DFT results

Compound & Space group & Theory & Result \\
\hline
Mg2Cr2O7 & P-1 & r2SCAN with spin–orbit coupling & magnetic anisotropy energy density 0.025 MJ/m³; magneto-crystalline anisotropy energy E$_{MCA}$ 0.020 meV per magnetic atom \\
CrO(SeO$_{4}$) & P-1 & r2SCAN shifted to the HSE06 gap & linear absorption coefficient (direct transitions, 589 nm) 20 per μm \\